Simulation summary

Calculations on In₂SiS₃ [P-1, triclinic] (gap: G0W0, wavelength: 589, thickness: 500) with r²SCAN with independent particles and G0W0's gap yield a spread of the absorption onset energy E_onset between polarisations of 0.06 eV, an α at λ = 589 nm of 0.00 per μm, a theoretical maximum solar cell efficiency for a film 500 nm thick of 8.0 % and an ion-clamped dielectric constant within the independent-particle approximation (IPA) of 7.37.